We ran DFT-r2SCAN on Al3ZnHf2 (R-3m) and found that its D(EF) with spin-orbit interaction is 0.34 per eV per atom and its spin-orbit-corrected cohesive energy E_coh is 4.55 eV per atom. We ran DFT-r2SCAN on VCoIrZn (F-43m) and found that its D(EF) with spin-orbit interaction is 0.41 per eV per atom and its spin-orbit-corrected cohesive energy E_coh is 4.62 eV per atom. We ran DFT-r2SCAN on SnZn2Ir4Ge (P4/mmm) and found that its D(EF) with spin-orbit interaction is 0.31 per eV per atom. We ran r2SCAN+rVV10 on AuCuTe4 (P2/c) and found that its D(EF) with spin-orbit interaction is 0.07 per eV per atom. When InPtRuSc (F-43m) is calculated with DFT-r2SCAN, the D(EF) with spin-orbit interaction is 0.14 per eV per atom. We ran DFT-r2SCAN on Rh2FeHf3 (P4/mmm) and found that its D(EF) with spin-orbit interaction is 0.65 per eV per atom and its spin-orbit-corrected cohesive energy E_coh is 6.20 eV per atom. We ran DFT-r2SCAN on Nb2VW8 (C2/m) and found that its D(EF) with spin-orbit interaction is 0.40 per eV per atom and its spin-orbit-corrected cohesive energy E_coh is 7.15 eV per atom. When AlGa3PtNi3 (R3) is calculated with DFT-r2SCAN, the D(EF) with spin-orbit interaction is 0.28 per eV per atom. When WV2Se2S4 (P3m1) is calculated with r2SCAN+rVV10, the D(EF) with spin-orbit interaction is 0.17 per eV per atom. We ran r2SCAN+rVV10 on CuNb4Te2Se6 (C2/m) and found that its D(EF) with spin-orbit interaction is 0.46 per eV per atom. When PtZrHf (Fmmm) is calculated with DFT-r2SCAN, the D(EF) with spin-orbit interaction is 0.87 per eV per atom and the spin-orbit-corrected cohesive energy E_coh is 6.41 eV per atom. When HfTiZn6 (P-6m2) is calculated with DFT-r2SCAN, the D(EF) with spin-orbit interaction is 0.51 per eV per atom and the spin-orbit-corrected cohesive energy E_coh is 2.65 eV per atom. We ran DFT-r2SCAN on Ni2Pt9Au (P4/mmm) and found that its D(EF) with spin-orbit interaction is 1.23 per eV per atom. We ran DFT-r2SCAN on BaAu4Sn (C2/m) and found that its D(EF) with spin-orbit interaction is 0.39 per eV per atom. We ran DFT-r2SCAN on Bi2Sc3Se (Fddd) and found that its D(EF) with spin-orbit interaction is 0.46 per eV per atom. When La6Ge3TeSe2 (C2/m) is calculated with r2SCAN+rVV10, the D(EF) with spin-orbit interaction is 0.13 per eV per atom. We ran DFT-r2SCAN on AlZn2PtY (Imm2) and found that its D(EF) with spin-orbit interaction is 0.48 per eV per atom and its spin-orbit-corrected cohesive energy E_coh is 3.87 eV per atom. We ran DFT-r2SCAN on CuNi8Hf3 (R3m) and found that its D(EF) with spin-orbit interaction is 0.73 per eV per atom and its spin-orbit-corrected cohesive energy E_coh is 5.29 eV per atom. When NbW2Mo3 (Imma) is calculated with DFT-r2SCAN, the D(EF) with spin-orbit interaction is 0.43 per eV per atom. We ran DFT-r2SCAN on Hf3MnPt12 (P4/mmm) and found that its D(EF) with spin-orbit interaction is 0.42 per eV per atom and its spin-orbit-corrected cohesive energy E_coh is 6.16 eV per atom. When SnNi8Fe2 (C2/m) is calculated with DFT-r2SCAN, the D(EF) with spin-orbit interaction is 0.72 per eV per atom. We ran DFT-r2SCAN on HfMnZn17 (R3m) and found that its D(EF) with spin-orbit interaction is 0.22 per eV per atom and its spin-orbit-corrected cohesive energy E_coh is 1.86 eV per atom. When RuTa3 (Immm) is calculated with DFT-r2SCAN, the D(EF) with spin-orbit interaction is 0.45 per eV per atom and the spin-orbit-corrected cohesive energy E_coh is 7.45 eV per atom. When IrRh4Ta5 (P4/mmm) is calculated with DFT-r2SCAN, the D(EF) with spin-orbit interaction is 0.71 per eV per atom and the spin-orbit-corrected cohesive energy E_coh is 7.03 eV per atom. When YPt2Sn (Cmcm) is calculated with DFT-r2SCAN, the D(EF) with spin-orbit interaction is 0.31 per eV per atom. We ran DFT-r2SCAN on Al3ZnPt4Sr2 (P-4m2) and found that its D(EF) with spin-orbit interaction is 0.43 per eV per atom. When Cu5Au2Zn4 (C2/m) is calculated with DFT-r2SCAN, the D(EF) with spin-orbit interaction is 0.28 per eV per atom. We ran DFT-r2SCAN on Zn3IrBa (P4/nmm) and found that its D(EF) with spin-orbit interaction is 0.48 per eV per atom. We ran DFT-r2SCAN on IrW2B2 (P4/mbm) and found that its D(EF) with spin-orbit interaction is 0.29 per eV per atom and its spin-orbit-corrected cohesive energy E_coh is 7.09 eV per atom. When In5I5Br (C2/m) is calculated with r2SCAN+rVV10, the D(EF) with spin-orbit interaction is 0.26 per eV per atom. When Sr2Ag3Sn2 (C2/m) is calculated with DFT-r2SCAN, the D(EF) with spin-orbit interaction is 0.24 per eV per atom. When ZnAuMg (Cmcm) is calculated with DFT-r2SCAN, the D(EF) with spin-orbit interaction is 0.29 per eV per atom.